Calculated properties

amorphous mixed oxide of indium, gallium and zinc in the atomic proportions 1:4:1, Ga atom (neighbours O at 1.87, 1.88, 2.03 and 2.08 Å; H at 1.56 Å; nearest metal Ga at 2.90 Å; 1.56 Å from the defect) at an O vacancy holding one H (charge -1; as H on metal; the missing O was bonded to 3 Ga; nearest metals Ga at 1.5 Å, Ga at 1.6 Å, Ga at 2.1 Å, Ga at 2.7 Å and Ga at 3.4 Å) | r2SCAN ΔSCF (remark: not checked against measurements; a learned potential made the glass; metals trap two of the electrons, and in HSE06 such forms are almost never as stable as charge +1; without the cell's charged background, about 0.2 eV higher per unit of positive charge) | Ga 2p chemical shift in binding energy, referenced to the average of all Ga sites in the defect-free film: -0.48 eV
silicon-I, substitutional Ga neighboring substitutional Ga (GaSi–GaSi), lowest-energy structure taken separately for each charge | DD-r2SCAN (remark: the pair may not be bound) | lowest principal value of the force dipole tensor at defect charge q = -2, Fermi level at the top of the valence band (positive when it dilates the crystal): 3.3 eV | intermediate principal value of the elastic dipole tensor (positive = expansive) for charge state -2, Fermi level at the VBM: 3.6 eV | P1 in the -2 charge state for EF = Ev (elastic dipole principal values ordered P1 ≥ P2 ≥ P3, positive for dilatation of the crystal): 3.6 eV
the second transition state in the aqueous cleavage of the In-As bond of InCl2(H2O)-AsH2 (a cluster model of InAs) by HBr, 3 further explicit waters, etchant at 1 mol/L, its parts already together, a path on which the metal first binds the new group; at this point: H transfer | ωB97M-V/SMD//B3LYP-D4 | Wiberg bond order between the central In and the leaving As: 0.77 | IAO charge on the central In atom: 0.95 e | IAO-derived partial atomic charge on the As being displaced: 0.17 e
SO2H2 → HSO2 + H (gas phase) | ωB97M-V//ωB97X-D3(BJ) (remark: not checked against measurements) | bond strength (BDE, 0 K): 2.93 eV
amorphous mixed oxide of indium, gallium and zinc in the atomic proportions 2:1:2, Zn atom (neighbours O at 1.93, 1.98, 2.01 and 2.04 Å; nearest metal Zn at 3.02 Å; 3.02 Å from the defect) at interstitial H (charge +1; as a hydroxyl; nearest metals Ga at 2.4 Å, In at 2.4 Å, In at 2.7 Å, Zn at 2.8 Å and Zn at 3.0 Å) | LAK on r2SCAN geometries (remark: such values missed their lab check; a learned potential made the glass) | ⁶⁷Zn quadrupole coupling constant (C_Q): 12.0 MHz | EFG tensor asymmetry: 0.54
otherwise adsorbate-free Si(001) 2×1 surface with one Ge atom in the subsurface directly under the adsorption site, reaction SiH2Cl* → SiH2* + Cl* (decomposition of an adsorbed fragment; the group's Cl moves to a surface Si atom that is three or more bonds from its site, and its Si atom bonds to a surface Si atom that is two bonds from its site) at the two atoms of one dimer (Si-SiH2Cl and Si-Cl), 2.36 nm² surface cell | HSE06-D3(BJ)//r2SCAN+rVV10 (remark: not checked against measurements; a state with two lone dangling bonds may have a lower, spin-polarized form) | reaction energy, E(products) − E(reactants): -0.62 eV
wurtzite gallium(III) nitride, Ti in an interstitial position (Ti_i), charge +3, spin 1/2, about Cs symmetry, nucleus: Ga with 4 N at 1.84 to 2.04 Å and 1 Ti at 2.51 Å, 2.51 Å from the atom with the most spin, mean of 2 alike | HSE06 hybrid DFT (remark: the isotropic part lacks core polarization) | isotropic hf interaction constant a of ⁶⁹Ga: -14.3 MHz | dipolar hyperfine coupling T(⁶⁹Ga) (A∥ = A_iso + 2T): 1.38 MHz
non-crystalline In-Ga oxide of metal composition In:Ga = 3:1, In atom (bonded to 6 O; 2.78 Å from the defect) at an O vacancy holding one H (charge +1; as H on metal; the missing O was bonded to 3 In and 1 Ga; nearest metals Ga at 1.8 Å, In at 2.3 Å, In at 2.4 Å, In at 2.8 Å and In at 3.7 Å) | HSE06 on r2SCAN geometries (remark: such values missed their lab check, which had only other elements; a learned potential made the glass) | indium-115 quadrupolar coupling C_Q: -368 MHz